{"compound": "dissociation of adsorbed Al(N(CH3)2)3 into Al(N(CH3)2)2* plus N(CH3)2* on mixed Al/Ni-terminated NiAl(110) preloaded with 3.0 CH2CHCH2 per square nanometre", "system": "1.64 nm² of surface per periodic cell", "method": "rev-vdW-DF2", "remark": "the layer rearranges into a higher form than its reference, and a lower one may exist", "Al-N distance in the transition state (breaking bond) [Å]": 3.58, "magnitude of the transition state's imaginary frequency (rigid slab) [cm-1]": 43, "net Bader charge on the adsorbate in the transition state [e]": -0.33, "zero-point correction to the forward barrier [eV]": -0.05}
{"compound": "reaction AlH3(N(CH3)3)* → AlH3* + N(CH3)3* on Al-terminated γ-TiAl(110) precovered with 19.0 Ti per nm²", "system": "1.37 nm² of surface per periodic cell", "method": "rev-vdW-DF2", "remark": "the surface itself rearranges; the layer rearranges into a lower form than its reference", "Al-N distance in the transition state (breaking bond) [Å]": 3.18, "magnitude of the transition state's imaginary frequency (rigid slab) [cm-1]": 41, "zero-point correction to the forward barrier [eV]": -0.09}
{"compound": "reaction AlH3(N(CH3)3)* → AlH3* + N(CH3)3* on Ru(0001) precovered with 1.3 hfac per nm²", "system": "1.59 nm² cell, hfac: hexafluoroacetylacetonate", "method": "rev-vdW-DF2", "Al-N distance in the transition state (breaking bond) [Å]": 3.02, "magnitude of the transition state's imaginary frequency (rigid slab) [cm-1]": 63, "net Bader charge on the adsorbate in the transition state [e]": 0.71, "zero-point correction to the forward barrier [eV]": -0.10}
{"compound": "the reaction Al(N(CH3)2)2Cl* → Al(N(CH3)2)Cl* + N(CH3)2* on Al/Ru-terminated RuAl(110)", "method": "rev-vdW-DF2", "Al-N distance in the transition state (breaking bond) [Å]": 2.46, "magnitude of the transition state's imaginary frequency (rigid slab) [cm-1]": 102, "net Bader charge on the adsorbate in the transition state [e]": -0.04, "zero-point correction to the forward barrier [eV]": -0.05}
{"compound": "the reaction AlH(N(CH3)3)* → AlH* + N(CH3)3* on Al-terminated D023-ZrAl3(110)", "method": "rev-vdW-DF2", "Al-N distance in the transition state (breaking bond) [Å]": 3.14, "magnitude of the transition state's imaginary frequency (rigid slab) [cm-1]": 56, "net Bader charge on the adsorbate in the transition state [e]": -0.13, "zero-point correction to the forward barrier [eV]": -0.05}